DFT results

When SnPb$_5$S$_4$Se$_2$ (space group C2/m) (+3% uniaxial strain along [010], other dimensions held) is calculated with PET-OMAD-S (machine-learned potential), the energy relative to the unstrained cell is 6.002 meV/atom and the uniaxial stress, positive in tension is 2.352 GPa. When wurtzite gallium nitride (+4.5% biaxial strain in the (0001) plane, other dimensions held) is calculated with Tersoff (force field), the energy relative to the unstrained cell is 64.85 meV/atom and the mean in-plane stress, positive in tension is 18.35 GPa. We ran PET-OMAD-S (machine-learned potential) on HfZrNb3CN4 (space group Imm2) (-3% biaxial strain in the (001) plane, other dimensions held) and found that its energy relative to the unstrained cell is 43.83 meV/atom and its mean in-plane stress, positive in tension is -22.70 GPa. We ran DFT (PBE) on AlGaN$_2$ (space group P3m1) (-2% biaxial strain in the (0001) plane) and found that its energy relative to the unstrained cell is 12.42 meV/atom and its mean in-plane stress, positive in tension is -9.173 GPa.